| crystal | space group | case | functional | remark | result |
|---|---|---|---|---|---|
| gaseous Co(SiHCl2)Cl | - | - | PBE0-D3(BJ)//ωB97X-D3(BJ) | a ground state's spin is unsure | doublet energy relative to the quartet state 28.1 kJ/mol |
| bare Ge(100), with buckled dimers (p(2×2)) | - | band of the symmetric C-H stretch of CH2 bonded to C and N (the higher in wavenumber of 2 such; 2 modes per cell) at the reacting site after the step Hf(NEtMe)4 → Hf(NEtMe)3* + NEtMe*, 1.3 nm² cell | rev-vdW-DF2 | the product may have lower forms | intensity-weighted ⟨ν̃_harm⟩ 2881 1/cm |
| B* on Al-terminated Al<sub>3</sub>Ti(110) | - | lowest-energy site at a coverage of 1.4 B/nm² | r2SCAN+rVV10 on rescaled rev-vdW-DF2 geometries | the same calculation in rev-vdW-DF2 missed its lab check on pure metals | adsorption energy of B relative to gas-phase BH<sub>3</sub> − 3/2 H<sub>2</sub> (negative = exothermic) 0.37 eV |
| intermediate in the aqueous cleavage of the Si-H bond of Si(SiH3)2F-H (a cluster model of silicon) by water (helped by NH3) | - | 3 further explicit waters, etchant at 1 mol/L, associative path; at this point: adduct | ωB97M-V/SMD//B3LYP-D4 | - | Wiberg bond order between the central Si and the leaving H 0.90; net atomic charge of the silicon centre from intrinsic atomic orbitals 0.75 e; charge of the departing H atom in the intrinsic atomic orbital basis -0.17 e; WBI of the newly formed Si–O bond 0.52 |
| the reaction NiCp2* → Ni(Cp)* + (Cp)* on Ni/Si-terminated NiSi(111) precovered with 5.2 Cl per nm² | - | 1.54 nm² cell | harmonic transition-state theory on RPBE//rev-vdW-DF2 | the layer rearranges into a higher form than its reference, and a lower one may exist; the search may have missed a lower arrangement of the layer; DFT didn't follow the whole path; may be too fast, as any rise to the separated fragments isn't counted; the reactant is unbound in this method, so this means little | log10(k<sub>f</sub>/s⁻¹) at 200 °C -12.2; log10(k<sub>f</sub>/s⁻¹) at 300 °C -7.9; log10(k<sub>f</sub>/s⁻¹) at 400 °C -4.9 |
| the reaction Mo((CH3)3CN)2(N(CH3)2)2* → Mo(CH3C(CH2)(CH3)N)((CH3)3CN)(N(CH3)2)2* + H* on Mo(321) precovered with 5.4 CO per nm² | - | 1.67 nm² cell | harmonic transition-state theory on r2SCAN+rVV10//rev-vdW-DF2 | the same calculation in rev-vdW-DF2 missed its lab check on clean surfaces' barriers; may be too fast, as any rise to the separated fragments isn't counted | log10(k<sub>f</sub>/s⁻¹) at 200 °C 7.3; log10(k<sub>f</sub>/s⁻¹) at 300 °C 8.3; log10(k<sub>f</sub>/s⁻¹) at 400 °C 9.1; log10 of the probability of reaction per impinging gas molecule at 300 °C, provided the layer does not block it 0.0 |
| vanadium mononitride | P-6m2, no. 187 | vacancy-assisted Sn migration, at a V lattice site with a paired V vacancy, rich limits bounded by the pure elements or by spontaneously forming vacancies, no competing compounds included | PBEsol on r2SCAN geometries | the same calculation in r2SCAN missed its lab check; a structure wasn't relaxed in its final electronic state; diffusion in real samples may be far faster | V-rich activation energy for diffusion via equilibrium vacancies 6.96 eV; N-rich activation energy for diffusion via equilibrium vacancies 4.20 eV |
| In<sub>2</sub>O<sub>3</sub> in the amorphous phase | - | O atom (bonded to 4 In; 2.91 Å from the defect) at interstitial H (charge -1; as H on metal; nearest metals In at 1.7 Å, In at 3.1 Å, In at 3.1 Å, In at 3.2 Å and In at 3.5 Å) | LAK on r2SCAN geometries | such values missed their lab check; a learned potential made the glass; usually not the lowest form at this charge; includes a lasting rearrangement of the glass; the sign means little, as η is near 1 | ¹⁷O NMR quadrupolar coupling parameter C_Q -1.94 MHz |
| wurtzite GaN | P63mc | K on Ga's site, charge -2 | HSE06 (partly with r2SCAN force constants) + T-matrix | not checked against measurements; the defect's scattering is probably a little low; a charged defect's resonance can depend on the cell's size | lowest-lying phonon scattering resonance frequency, phase-shift derived, sharp or broad 2.9 THz |
| (-111) facet of monoclinic HfO<sub>2</sub> hydroxylated to 2.3 terminal and 2.3 bridging OH sites per nm² | - | band of the bend of OH bonded to two Hf (the 4th highest in wavenumber of 6 such; one mode per cell) at the reacting site after the step O-H* + TaCl5 → O-TaCl4* + HCl, simulation cell of 1.3 nm² | rev-vdW-DF2 | not checked against measurements; the product may have lower forms | infrared intensity per cell for polarization perpendicular to the surface 1.0 km/mol |
| Ti-doped monoclinic Hf<sub>0.75</sub>Zr<sub>0.25</sub>O<sub>2</sub> (P21/c) with 6.25% of cation sites substituted | - | unstressed, disorder represented by a single Hf<sub>23</sub>Zr<sub>7</sub>Ti<sub>2</sub>O<sub>64</sub> quasirandom cell | r2SCAN+rVV10 | - | effective coordination number of Ti 5.8; mean Ti bond length 2.012 Å; effective coordination number of Hf 6.7; mean Hf bond length 2.125 Å; effective coordination number of Zr 6.7; mean Zr bond length 2.135 Å |
| reaction Rh(acac)(cod)* → Rh(CH3C(O)CHC(CH2)O)(cod)* + H* on Rh(211) precovered with 1.1 acac per nm² | - | 1.78 nm² cell, acac: acetylacetonate, cod: 1,5-cyclooctadiene | RPBE//rev-vdW-DF2 | - | apparent activation energy relative to the gas-phase reactant 0.86 eV |
| Si<sub>0.5</sub>Ge<sub>0.5</sub>(100)(2×1) with two Cl per dimer (one on each atom) | - | etch step (*Si)GeCl3 + *Si-Cl → *Si-*Si + GeCl4(g), where the two that stay were already bonded before the step (GeCl4 leaving, with a neighbour's Cl; once the site has reacted with 2 HCl), at the Ge atom initially coordinated to three Cl at 2.15, 2.16 and 2.16 Å and one Si at 2.45 Å, breaking the 2.45 Å bond, 1.22 nm² supercell | HSE06-D3(BJ)//r2SCAN+rVV10 | r2SCAN+rVV10 missed its lab check on barriers; a higher saddle may lie on the way; includes the strain of a crowded layer; one random arrangement of the alloy; the saddle covers only part of the step | overall barrier height (greatest energy of any state above any preceding one, desorption steps included) 1.90 eV |
| (101) face of alpha-cristobalite SiO<sub>2</sub> carrying 4.9 hydroxyls per square nanometre as single silanols | - | O atom (in a molecule with no bond to the surface; bonded to C and Si; accepting an H bond from O; one of 2 alike) of intact adsorbed SiMe2(OMe)2, adsorbed at a surface density of 0.61 × 10¹⁴ per cm² | r2SCAN+rVV10 | - | d(O–C) 1.43 Å; d(O–Si) 1.65 Å; H···A contact length of the accepted hydrogen bond (D = O) 1.78 Å; vertical distance above the highest heavy atom of the adsorbate-free surface 1.4 Å |
| 4H-SiC | P63mc | Be on Si's site next to Sc on Si's site, 4H polytype, charge -1, on the Si site with 4 C at 1.88 to 1.89 Å, atom: Be with 4 C at 1.77 to 2.08 Å, part of the defect | HSE06 ΔSCF on r2SCAN geometries | such values missed their lab check, which had only other elements; HSE06 may give another structure | Be 1s core-level binding energy shift relative to substitutional Be on the Si site in charge state -2 0.81 eV |
| amorphous indium gallium zinc oxide with an atomic ratio of In:Ga:Zn = 4:1:1 | - | O atom (bonded to 2 In and 1 Ga; 3.68 Å from the defect) at an O vacancy holding one H (charge -1; as H on metal; the missing O was bonded to 4 In; nearest metals In at 1.9 Å, In at 1.9 Å, In at 2.2 Å, In at 2.7 Å and In at 3.9 Å) | LAK on r2SCAN geometries | such values missed their lab check; a learned potential made the glass; it may ionize in a larger cell; metals trap two of the electrons, and in HSE06 such forms are almost never as stable as charge +1 | ¹⁷O NMR quadrupolar coupling parameter C_Q 5.57 MHz |
| exchange reaction WH<sub>2</sub>Br<sub>3</sub>(g) + AlH<sub>3</sub>(g) → WH<sub>3</sub>Br<sub>2</sub>(g) + AlH<sub>2</sub>Br(g) | - | - | ωB97M-V//ωB97X-D3(BJ) | - | Eckart-barrier tunneling enhancement factor at the highest saddle point at 100 °C 1; Eckart-barrier tunneling enhancement factor at the highest saddle point at 200 °C 1; Eckart-barrier tunneling enhancement factor at the highest saddle point at 300 °C 1; Eckart-barrier tunneling enhancement factor at the highest saddle point at 400 °C 1 |
| third transition state in the aqueous oxidation of the Si-Si bond of Si(OH)3-SiH2PH2 (a cluster model of phosphorus-doped silicon) by peracetic acid | - | 3 further explicit waters, etchant at 1 mol/L, multistep oxidation; at this point: Si-O forms, Si-Si breaks, O-O breaks and H transfer | ωB97M-V/SMD//B3LYP-D4 | - | Wiberg bond index of the Si–Si bond to the leaving group 0.68; net atomic charge of the silicon centre from intrinsic atomic orbitals 1.60 e; charge of the departing Si atom in the intrinsic atomic orbital basis 0.33 e |
| HfO<sub>2</sub>:Y (Pca2₁, 6.25% cation-site substitution, 1.56% of O sites vacant for charge balance) | - | (111)-oriented film at 0% epitaxial strain, biaxial, one Hf<sub>30</sub>Y<sub>2</sub>O<sub>63</sub> special quasirandom structure, uniform switching through the t-phase | DFT (PBEsol) | the same calculation in r2SCAN+rVV10 missed its lab check; real films switch at far lower fields | ideal coercive field from the steepest point of the switching energy profile, forward 14.1 MV/cm; E<sub>c</sub> (intrinsic, max. path slope, backward) 12.8 MV/cm |
| the gas-phase reaction CaMe2 → CaMe + Me | - | - | a collision-limit estimate on r2SCAN-D4//PBE0-D3(BJ) | not checked against measurements | upper bound on log10(k∞/s⁻¹) at 200 °C -5.3; upper bound on log10(k∞/s⁻¹) at 300 °C -1.6; upper bound on log10(k∞/s⁻¹) at 400 °C 1.0 |
| cation-codoped polar orthorhombic Hf<sub>0.5</sub>Zr<sub>0.5</sub>O<sub>2</sub> containing Mg (6.25% of cation sites) and Nb (12.5% of cation sites) | - | unstressed, disorder represented by a single Hf<sub>13</sub>Zr<sub>13</sub>Nb<sub>4</sub>Mg<sub>2</sub>O<sub>64</sub> quasirandom cell | r2SCAN+rVV10 | - | mean Bader net atomic charge on niobium 2.87 e; mean Bader net atomic charge on hafnium 2.73 e; mean Bader net atomic charge on zirconium 2.69 e; mean Bader net atomic charge on magnesium 1.78 e; mean Bader net atomic charge on oxygen -1.34 e |
| exchange reaction WH<sub>3</sub>Cl<sub>3</sub>(g) + BH<sub>3</sub>(g) → WH<sub>4</sub>Cl<sub>2</sub>(g) + BH<sub>2</sub>Cl(g) | - | - | collision-limit rate theory on CCSD(T)//ωB97X-D3(BJ) | not checked against measurements; no saddle was found, and the real rate may be far lower; the path was sought to a higher form of the product, so it may be slower | upper-bound log₁₀[k<sub>∞</sub>(100 °C)/(cm³ molec⁻¹ s⁻¹)] -9.6; upper-bound log₁₀[k<sub>∞</sub>(200 °C)/(cm³ molec⁻¹ s⁻¹)] -9.4; upper-bound log₁₀[k<sub>∞</sub>(300 °C)/(cm³ molec⁻¹ s⁻¹)] -9.3; upper-bound log₁₀[k<sub>∞</sub>(400 °C)/(cm³ molec⁻¹ s⁻¹)] -9.2 |
| gas-phase formation of MoO<sub>2</sub>(SiCl<sub>3</sub>)F and SiCl<sub>3</sub>F from MoO<sub>2</sub>F<sub>2</sub> and Si<sub>2</sub>Cl<sub>6</sub> by silylation | - | - | transition-state theory with Eckart tunneling on ωB97M-V//ωB97X-D3(BJ) | not checked against measurements | base-10 logarithm of the high-pressure-limit probability of reaction per collision at 100 °C -33.0; base-10 logarithm of the high-pressure-limit probability of reaction per collision at 200 °C -27.3; base-10 logarithm of the high-pressure-limit probability of reaction per collision at 300 °C -23.6; base-10 logarithm of the high-pressure-limit probability of reaction per collision at 400 °C -21.0 |
| a Si dangling bond (backed by three O) near the interface of SiO2 on Si0.5Ge0.5(001) strained to Si | - | 3.6 Å into the amorphous SiO2 from interface 2, total charge 0, reaction: Si-H → bare Si + H on a nearby anion | r2SCAN + transition-state theory with a kT/h prefactor | one path at one site in one model; the same calculation in HSE06 missed its lab check | order of magnitude, log10(k/s⁻¹), of the forward rate with zero-point vibrational energy correction at 125 °C -33.0; order of magnitude, log10(k/s⁻¹), of the forward rate with zero-point vibrational energy correction at 400 °C -14.0; common logarithm of the zero-point-corrected back-reaction rate in s⁻¹ at 125 °C 0.3; common logarithm of the zero-point-corrected back-reaction rate in s⁻¹ at 400 °C 5.7 |